First-principles data

[r²SCAN+rVV10] SiMe3(NMe2) adsorbed on fluorinated α-Al2O3(1-102), with 8.2 terminal F and 8.2 bridging F per nm², coverage 0.82 per nm², intact (remark: the surface is metastable, as it has a lower form; a bond of the surface opens): deformation energy of the surface = 2.47 eV, deformation energy of the adsorbate = 0.44 eV, interaction energy of the deformed adsorbate and surface = -5.18 eV, nonlocal dispersion term of the adsorption energy = -0.40 eV
[r²SCAN+rVV10] RuO4 on GaN(0001) with 75% of top Ga sites capped by OH and 25% by H2O, coverage 0.95 per nm², intact (remark: the slab has an unscreened polarization field; the surface is metastable, as it has a lower form): deformation energy of the surface = 0.06 eV, deformation energy of the adsorbate = 0.03 eV, interaction energy of the deformed adsorbate and surface = -0.56 eV, nonlocal dispersion term of the adsorption energy = -0.24 eV, zero-point energy change on adsorption = 0.02 eV, highest harmonic wavenumber of the adsorbate = 982 cm-1
[r²SCAN+rVV10] Ta(NMe2)5 adsorbed on fluorinated rutile TiO2(110), with 5.2 terminal F and 5.2 bridging F per nm², coverage 0.87 per nm², intact (remark: the gap nearly closes, so it's sensitive to the cell and method; the surface is metastable, as it has a lower form; at best metastable, as a reacted form is lower in r2SCAN+rVV10): deformation energy of the surface = 0.57 eV, deformation energy of the adsorbate = 0.75 eV, interaction energy of the deformed adsorbate and surface = -2.95 eV, nonlocal dispersion term of the adsorption energy = -0.69 eV